Computed values

HSE run on rutile (titania), rhenium replacing titanium (Re_Ti), net magnetization 0 μB (q = +3), 1 μB (q = +2) (remark: depends on the cell's size; such energies were too low in their lab check) finished: E_em for electron capture at q = +3 (vertical, if radiative) = 0.55 eV, vertical excitation energy from the defect level to the CBM, initial charge state +2 = 2.53 eV
HSE06 ΔSCF on r2SCAN geometries run on amorphous In-Ga-Zn oxide (In:Ga:Zn = 10:1:1), In atom (with a share of the trapped electrons; neighbours O at 2.09, 2.13, 2.20 and 2.20 Å; nearest metal In at 2.88 Å; 2.76 Å from the defect) at interstitial H (charge -1; as a hydroxyl; nearest metals In at 2.7 Å, In at 2.8 Å, In at 2.8 Å, In at 3.0 Å and In at 3.0 Å) (remark: not checked against measurements; a learned potential made the glass; metals trap two of the electrons, and in HSE06 such forms are almost never as stable as charge +1; includes a lasting rearrangement of the glass; without the cell's charged background, about 0.2 eV higher per unit of positive charge) finished: E_B(In 3d) − ⟨E_B(In 3d, defect-free film)⟩ = -0.06 eV
PBEsol on HSE06 geometries run on monoclinic hafnia [P21/c, no. 14], pair made of strontium replacing hafnium and fluorine replacing oxygen (Sr_Hf–F_O), charge 0, spin 1/2, on the O site with 3 Hf at a mean 2.08 Å, about C1 symmetry, nucleus: Hf with 7 O at 2.02 to 2.43 Å, 2.03 Å from the atom with the most spin (remark: this charge is never the stable one; the isotropic part lacks core polarization) finished: isotropic hyperfine coupling constant of ¹⁷⁷Hf = -17.0 MHz, dipolar ¹⁷⁷Hf hyperfine coupling constant T (A∥ = a_iso + 2T) = -0.73 MHz
r2SCAN+rVV10//rev-vdW-DF2 run on elementary step Ru(CH3)Cl(CO)3* + H* → RuCl(CO)3* + CH4* on Al/Ru-terminated RuAl(110) (remark: this method puts whole depositions too far uphill; the slab's lower magnetic state isn't used) finished: reaction energy relative to isolated adsorbed species, without coadsorbate interactions = 0.21 eV
LC-ωPBE-D3(BJ)/SMD//B3LYP-D4 run on HF2⁻-mediated Si–N bond breaking in the SiF3-NHSi(NH2)3 cluster model of silicon nitride in water, extra explicit waters: 3, etchant: 1 M, mechanism: associative (remark: this method missed its lab check) finished: Gibbs free energy of the third intermediate (adduct) relative to the separated reactants at 25 °C = -84.8 kJ/mol, ΔG_TS4 relative to the sum of the isolated reactants (Si-N scission, T = 25 °C) = -38.2 kJ/mol, product-complex free energy at 25 °C, referenced to the free reactants = -76.1 kJ/mol
optB88-vdW//rev-vdW-DF2 run on reaction Ir(hfac)(CO)2* + H* → Ir(CO)2* + Hhfac* on Ir(211) precovered with 5.5 H per nm², 1.82 nm² cell, Hhfac: hexafluoroacetylacetone (enol), hfac: hexafluoroacetylacetonate (remark: the same calculation in rev-vdW-DF2 missed its lab check on clean surfaces' barriers) finished: barrier height from the separately adsorbed reactants = 0.74 eV
one-shot HSE06 on r2SCAN+rVV10 orbitals and geometries run on substrate-free GeO2 film (tetragonal rutile, P42/mnm) with (100) orientation and 6 layers of cations, (2×2) cell, 3 HF(ads)/51 Å² on each side (remark: this method missed its lab check; sensitive to the arrangement of H; the k-mesh can miss a band edge) finished: IE from the bulk valence band edge (higher-E_vac face) = 9.34 eV, E_vac − E_VBM(bulk) on the side with the lower vacuum level = 8.82 eV
r²SCAN run on a-In-Ga-O (cation ratio In:Ga = 1:1), O atom (bonded to 1 In and 2 Ga; 2.80 Å from the defect) at an O vacancy with one H 4.3 Å away (charge -1; as H on metal; the missing O was bonded to 1 In and 2 Ga; the metals nearest to the vacant site are Ga at 1.6 Å, Ga at 1.7 Å, In at 1.8 Å, Ga at 2.7 Å and Ga at 4.2 Å) (remark: such values missed their lab check; a learned potential made the glass; metals trap two of the electrons, and in HSE06 such forms are almost never as stable as charge +1) finished: oxygen-17 quadrupolar coupling C_Q = 4.97 MHz, EFG asymmetry parameter η = 0.78
RPBE run on cubic ruthenium metal (Ru) [Fm-3m, no. 225], stretched along [210], otherwise unconstrained finished: σ_true (tension, ε = 1%) = 3.78 GPa, σ_true (tension, ε = 2.5%) = 9.03 GPa, σ_true (tension, ε = 5%) = 17.2 GPa
r²SCAN run on hexagonal tungsten carbide (WC) [P-6m2, no. 187], bound S–vacancy pair, with the vacancy on the C site,, S coordination: 6 W + 8 C (remark: not checked against measurements) finished: vacancy trapping energy of interstitial sulfur neglecting zero-point energy (positive when trapping is favorable) = 7.68 eV, ZPE-corrected binding energy of interstitial sulfur to the vacancy (positive for attraction) = 7.67 eV
dielectric-dependent range-separated hybrid r2SCAN run on lone F adatom on free-standing phosphorene-like (puckered) monolayer GeSe finished: thermodynamically stable charge state with the Fermi level at mid-gap = -1 e, highest stable charge state = 1 e, minimum stable defect charge q_min = -1 e
LC-ωPBE-D3(BJ)/SMD//B3LYP-D4 run on cleavage of the Si–O bond in SiH(CH3)2-OSiH3 (a model cluster for a silylated oxide or low-k dielectric) by aqueous OH⁻, extra explicit waters: 3, etchant: 1 M, mechanism: associative (remark: this method missed its lab check) finished: relative Gibbs energy of the pre-reactive complex (25 °C, separated reactants as zero) = 40.0 kJ/mol, activation free energy from the separated reactants to the first transition state (Si–O bond formation) at 25 °C = 63.0 kJ/mol, Gibbs free energy of the intermediate (adduct) relative to the separated reactants at 25 °C = 49.2 kJ/mol, relative free energy of TS2 at 25 °C (Si-O cleavage, separated reactants taken as zero) = 58.5 kJ/mol, product-complex free energy at 25 °C, referenced to the free reactants = 7.2 kJ/mol
HSE06 on r2SCAN geometries run on H-terminated Si(111) (one H per surface Si) after addition of 1.7 HF per nm², recoil ejection of H from the surface, 1.15 nm² slab at 0 K, outermost H launched along the outward normal, 1 bond to substrate Si (remark: the same calculation in r2SCAN missed its lab check on differences between elements' cohesive energies) finished: E_removal (neutral H to infinite separation, unrelaxed) = 3.87 eV
HISS run on an O vacancy near the interface of SiO2 on Si0.5Ge0.5(001) strained to Si, 5.7 Å into the amorphous SiO2 from interface 1, total charge 0, reaction: Si-Si + a free H atom → Si• + H-Si, or a bridge of H (remark: one path at one site in one model; not checked against measurements) finished: forward barrier height = 0.05 eV, reverse barrier = 2.10 eV, energy of reaction (final minus initial state) = -2.05 eV
r²SCAN run on 4H-silicon carbide [P63mc, no. 186], pair made of vanadium replacing silicon and boron replacing silicon, lowest-energy configuration for each charge state (remark: the pair may not be bound; not checked against measurements) finished: lowest of the three principal elastic dipole components, charge -2, Fermi level pinned to the VBM (positive = lattice dilation) = -1.7 eV, median eigenvalue of P_ij for q = -2 and E_F = E_v (positive = lattice expansion) = -1.6 eV, largest principal elastic dipole component, q = -2, Fermi level referenced to and set at the VBM (positive sign for lattice dilation) = 2.7 eV
ωB97M-V//r2SCAN+rVV10 run on ZrF4(s) [C2/c], etch reaction ZrF4(s) + DME(g) → ZrF4(DME)(g) (DME = 1,2-dimethoxyethane) (remark: only r2SCAN+rVV10 has a lab check's verdict) finished: total reaction energy per atom removed = 1.18 eV
HSE06 on r2SCAN geometries run on a-Ga-Zn-O (cation ratio Ga:Zn = 2:1), Zn atom (bonded to 4 O; 3.74 Å from the defect) at an O vacancy (charge 0; the missing O was bonded to 2 Ga and 2 Zn; nearest metals Zn at 1.6 Å, Zn at 1.6 Å, Ga at 1.9 Å, Ga at 2.5 Å and Ga at 3.5 Å) (remark: such values missed their lab check; a learned potential made the glass) finished: ⁶⁷Zn C_Q = 13.7 MHz
r2SCAN ΔSCF on r2SCAN+rVV10 geometries run on clean InP(110), surface In atom (bonded to 3 P, and to Cl of the adsorbate; 0.3 Å below the adsorbate-free surface's top heavy atom) beside the adsorbed product of the step TiCl4 → TiCl3* + Cl*, adsorbed at a surface density of 0.68 × 10¹⁴ per cm² (remark: its lab check passed, but had no case like this; the product may have lower forms) finished: ΔBE(In 3d5/2) vs. the substrate peak = 0.08 eV, ΔBE_initial(In 3d5/2) vs. substrate peak = -0.19 eV, final-state contribution to the In 3d5/2 core-level shift relative to the substrate peak = 0.27 eV
LC-ωPBE-D3(BJ)/SMD//B3LYP-D4 run on the aqueous cleavage of the Si-O bond of SiF3-OSi(OH)3 (a cluster model of SiO2) by OH⁻, 1 further explicit water, etchant at 1 mol/L, associative path (remark: this method missed its lab check; with so few waters the barrier may be far off) finished: ΔG‡(25 °C, largest rise from reactants or any earlier minimum) = 86.8 kJ/mol, log10 of the pseudo-first-order Eyring rate constant per bond in s⁻¹ at 25 °C and 1 mol/L etchant = -2.4
r2SCAN ΔSCF run on amorphous 1:1:2 indium-gallium-zinc oxide, Ga atom (with a share of the trapped electrons; neighbours O at 1.87, 1.93 and 1.93 Å; nearest metal Zn at 2.58 Å; 1.62 Å from the defect) at an O vacancy (charge 0; the missing O was bonded to 1 Ga and 2 Zn; nearest metals Zn at 1.6 Å, Ga at 1.6 Å, Zn at 2.1 Å, Zn at 3.3 Å and Ga at 3.3 Å) (remark: not checked against measurements; a learned potential made the glass; includes a lasting rearrangement of the glass) finished: E_B(Ga 2p) − ⟨E_B(Ga 2p, defect-free film)⟩ = -0.53 eV
r2SCAN+rVV10 run on vacuum-separated Hf0.5Zr0.5O2 (100) slab containing 6 cation planes and constructed from the antipolar orthorhombic structure (space group Pbca), 1 O replaced (2 Cl for each) per 27 Å² surface cell per side, layer-by-layer Hf/Zr ordering, indices of the 10.0 × 5.2 × 5.1 Å bulk cell (remark: not checked against measurements) finished: surface relaxation of the metal-layer spacing d_1,2 compared with the bulk crystal (first layer outermost, mean of both surfaces) = 0.7 %, surface relaxation of the metal-layer spacing d_2,3 compared with the bulk crystal (first layer outermost, mean of both surfaces) = 0.1 %, surface relaxation of the metal-layer spacing d_3,4 compared with the bulk crystal (first layer outermost, mean of both surfaces) = 0.1 %
rev-vdW-DF2 run on clean TiN(100) surface, ordered monolayer of the sulfonic acid C8H18O3S (R-SO3H → RSO3* + ½ H2, R = octyl), coverage 3.74 molecules nm⁻², 1 per surface cell finished: gauche defect count of the molecular tails = 0 per cell, average number of bonds formed with the substrate = 2 per molecule, average O–Ti bond length (molecule–surface) = 2.08 Å
HSE06 on r2SCAN geometries run on cubic SrTiO3 (Pm-3m) with Zr on 6.25% of the Ti sites (1.0×10²¹ cm⁻³), periodic array of neutral dopants, at the undoped r2SCAN lattice, no spin-orbit coupling (remark: not checked against measurements; forms that distort the whole host were lower) finished: number of free charge carriers in the host bands per impurity atom = 0.00, energy separation of filled and empty bands in the doped crystal at the calculated k-points = 3.378 eV
r2SCAN with half a core hole run on amorphous Ga-Zn oxide (Ga:Zn = 1:1), O atom (neighbours Ga at 1.81 Å (which has 4 O), Zn at 1.92 Å (4 O), Ga at 1.95 Å (5 O)), defect-free, quenched sample 4, 1 eV broadening, energy scale calibrated to ZnO's measured peak (remark: not checked against measurements; a learned potential made the glass) finished: O K-edge absorption cross section at the 1st of 5 peaks = 0.93 Mb, σ_abs at O K-edge peak 2 of 5 = 1.04 Mb, maximum cross-section of the 3rd of 5 peaks in the O K-edge absorption spectrum = 1.02 Mb, O K-edge NEXAFS peak height (absolute cross section, 4th of 5 peaks) = 0.49 Mb, O K-edge NEXAFS peak height (absolute cross section, 5th of 5 peaks) = 0.49 Mb
transition-state theory with Eckart tunneling on PBE0-D3(BJ)//ωB97X-D3(BJ) run on gas-phase protolysis Cu(iPr-amd) + (CH3)3CNH2 → Cu((CH3)3CNH) + HiPr-amd, HiPr-amd: N,N'-diisopropylacetamidine, iPr-amd: N,N'-diisopropylacetamidinate (remark: the same calculation in ωB97M-V missed its lab check on rates; in ωB97M-V at 300 °C it's limited by the products' separation, so only an upper bound; overstated, as the saddle lies below the reactants; the pair may be trapped as a complex) finished: log10 rate constant (cm3 molecule-1 s-1, 100 °C, high-P limit) = -17.7, log10 rate constant (cm3 molecule-1 s-1, 200 °C, high-P limit) = -15.8, log10 rate constant (cm3 molecule-1 s-1, 300 °C, high-P limit) = -14.5, log10 rate constant (cm3 molecule-1 s-1, 400 °C, high-P limit) = -13.6
r²SCAN run on a-Ga-Zn-O (cation ratio Ga:Zn = 1:2), O atom (neighbours Ga at 1.84 Å (which has 4 O), Zn at 1.96 Å (4 O), Zn at 2.02 Å (4 O), Ga at 2.12 Å (4 O); 2.95 Å from the defect) at an O vacancy holding one H (charge +1; as H on metal; the missing O was bonded to 2 Ga and 1 Zn; nearest metals Zn at 1.9 Å, Ga at 2.0 Å, Ga at 2.4 Å, Zn at 3.2 Å and Ga at 3.3 Å) (remark: not checked against measurements; a learned potential made the glass; without the cell's charged background, about 0.2 eV higher per unit of positive charge; with the core hole its sign may differ) finished: initial-state contribution to the O 1s binding energy shift from the average over O atoms in the defect-free film = 0.54 eV, defect-induced initial-state shift in the O 1s binding energy of the same atom = 0.47 eV
rev-vdW-DF2//r2SCAN+rVV10 run on clean (111) surface of bixbyite Y2O3, reaction Y* + TaF5(g) → [1 Ta in Y's place, with 2 F adsorbed]* + YF3(g) at a top Y atom (originally bonded to 5 O), surface area of 1.94 nm² per cell (remark: not checked against measurements) finished: reaction energy for the conversion step = -2.80 eV
r²SCAN run on amorphous In-Zn oxide (In:Zn = 5:1), In atom (bonded to 5 O; 2.68 Å from the defect) at interstitial H (charge -1; as a hydroxyl; nearest metals Zn at 2.5 Å, In at 2.7 Å, In at 2.9 Å, In at 2.9 Å and In at 3.1 Å) (remark: not checked against measurements; a learned potential made the glass; it may ionize in a larger cell; metals trap two of the electrons, and in HSE06 such forms are almost never as stable as charge +1; includes a lasting rearrangement of the glass; without the cell's charged background, about 0.2 eV higher per unit of positive charge; with the core hole its sign may differ) finished: initial-state contribution to the In 1s binding energy shift from the average over In atoms in the defect-free film = -0.38 eV, defect-induced initial-state shift in the In 1s binding energy of the same atom = -0.15 eV
HSE run on zinc blende boron nitride, gold at an interstitial site (Au_i), using elemental reference phases for the atomic chemical potentials (remark: a lower state may be missing; not converged with the cell's size; the guest may have taken a host atom's site; not checked against measurements) finished: midgap formation energy = 20.59 eV, equilibrium charge state for a mid-gap Fermi level = 1 e, formation energy in the +1 charge state with the Fermi level at the valence band maximum = 17.70 eV, formation energy in the -1 charge state with the Fermi level at the valence band maximum = 23.53 eV
rev-vdW-DF2 run on amorphous SiO2 with 4.1 OH/nm², band of the C-C stretch of CH3 bonded to C (mixed with the C-C stretch of CH2 bonded to C and Si; one mode per cell) at the reacting site after the step O-H* + Si(nPr)(OMe)3 → O-Si(nPr)(OMe)2* + MeOH, in-plane cell area of 1.5 nm² (remark: not checked against measurements; one small patch, and a learned potential made the glass; the product may have lower forms) finished: infrared intensity per cell for polarization perpendicular to the surface = 0.2 km/mol
PBE0-D3(BJ)/SMD//B3LYP-D4 run on HF-induced splitting of GeCl2(OH)-OGeH3 (GeO2 model cluster) at its Ge–O bond with H3O⁺ as co-reactant under aqueous conditions, explicit solvation by 3 extra waters, 1 molar etchant in preassociated form, associative channel (remark: this method missed its lab check) finished: relative Gibbs energy of the pre-reactive complex (25 °C, separated reactants as zero) = 21.8 kJ/mol
optB88-vdW//rev-vdW-DF2 run on reaction Ni(iPr-amd)* → Ni(CH3CH(CH3)NC(CH3)NC(CH3)CH3)* + H* on Al-terminated Ni2Al3(10-11), iPr-amd: N,N'-diisopropylacetamidinate (remark: this method puts whole depositions too far uphill) finished: reaction energy relative to isolated adsorbed species, without coadsorbate interactions = -0.22 eV